Calculated properties

interstitial H in amorphous In-Ga oxide (In:Ga = 1:2), 180-atom sample no. 4, Fermi level at the conduction band minimum, against ½H2 / DD-PBE0 (remark: a learned potential made the glass; the activation energy is too high, to judge by measurements) / lowest formation energy plus long-range migration barrier (charge +1) 0.94 eV
O vacancy in amorphous In–Ga–Zn–O with a cation ratio In:Ga:Zn of 5:1:3, averaged over samples, Fermi level at E_C, chemical potential from ½O₂ / hybrid DFT (HSE06) (remark: a learned potential made the glass; not checked against measurements) / lowest formation energy plus long-range migration barrier (charge +2) 2.84 eV
V_O defect in amorphous Ga-Zn oxide, Ga/Zn = 1/1, sample #4 (162 atoms), Fermi level at the CBM, relative to ½O₂ / HISS (remark: a learned potential made the glass; not checked against measurements; corrected for the glass's own relaxation) / lowest formation energy plus long-range migration barrier (charge +2) 6.29 eV
H interstitial in low-density amorphous InGaZnO₄ (5.24 g/cm³), sample #1 (168 atoms), Fermi level at the CBM, relative to ½H₂ / DD-PBE0 (remark: a learned potential made the glass; the activation energy is too high, to judge by measurements) / lowest formation energy plus long-range migration barrier (charge +1) 0.97 eV
interstitial hydrogen in amorphous indium gallium zinc oxide (In:Ga:Zn = 3:1:1), sample #4 (168 atoms), Fermi level at the CBM, relative to ½H₂ / DD-PBE0 (remark: a learned potential made the glass; the activation energy is too high, to judge by measurements) / lowest formation energy plus long-range migration barrier (charge +1) 0.24 eV
interstitial hydrogen in amorphous indium gallium zinc oxide (In:Ga:Zn = 1:3:2), sample #4 (168 atoms), Fermi level at the CBM, relative to ½H₂ / HSE06 (relaxed in HSE06) (remark: a learned potential made the glass; the activation energy is too high, to judge by measurements) / lowest formation energy plus long-range migration barrier (charge +1) 0.62 eV
interstitial H in amorphous Ga-Zn oxide (Ga:Zn = 2:1), 168-atom sample no. 7, Fermi level at the conduction band minimum, against ½H2 / hybrid DFT (HSE06) (remark: a learned potential made the glass; the activation energy is too high, to judge by measurements) / lowest formation energy plus long-range migration barrier (charge +1) 0.93 eV
an O vacancy in amorphous In-Ga oxide (In:Ga = 3:1), 180-atom sample no. 1, Fermi level at the conduction band minimum, against ½O2 / DFT (r2SCAN) (remark: a learned potential made the glass; not checked against measurements) / lowest formation energy plus long-range migration barrier (charge +2) 2.67 eV
interstitial hydrogen in amorphous indium gallium zinc oxide (In:Ga:Zn = 1:2:1), sample #4 (171 atoms), Fermi level at the CBM, relative to ½H₂ / HSE06 (relaxed in HSE06) (remark: a learned potential made the glass; the activation energy is too high, to judge by measurements) / lowest formation energy plus long-range migration barrier (charge +1) 0.41 eV
an O vacancy in amorphous Ga2O3, 180-atom sample no. 5, Fermi level at the conduction band minimum, against ½O2 / DFT (r2SCAN) (remark: a learned potential made the glass; not checked against measurements) / lowest formation energy plus long-range migration barrier (charge +2) 4.95 eV
V_O defect in amorphous In-Zn oxide, In/Zn = 1/2, sample #2 (156 atoms), Fermi level at the CBM, relative to ½O₂ / hybrid DFT (HSE06) (remark: a learned potential made the glass; not checked against measurements; corrected for the glass's own relaxation) / lowest formation energy plus long-range migration barrier (charge +2) 2.69 eV
O vacancy in amorphous In–Ga–Zn–O with a cation ratio In:Ga:Zn of 5:1:6, sample #7 (162 atoms), Fermi level at the CBM, relative to ½O₂ / hybrid DFT (HSE06) (remark: a learned potential made the glass; not checked against measurements; the highest saddle's energy is only estimated; corrected for the glass's own relaxation) / lowest formation energy plus long-range migration barrier (charge +2) 2.64 eV